Computed values

MnCo2Sn [Fm-3m], +2.25% shear strain between [110] and [001] by mBEEF => density of states within about 0.2 eV of the Fermi level 0.528 states/eV per atom, mean Fermi velocity 4.227 10⁵ m/s, spin polarisation near the Fermi level 0.76 %, largest spin moment on one atom 3.523 μB; vs experimental value: unstrained MnCo2Sn (L2_1, Fm-3m): ordered moment = 3.6 μB (for Mn)
NbMo5PtAg [Pmm2, #25] by r2SCAN+SOC => density of states within about 0.2 eV of the Fermi level 1.010 states/eV per atom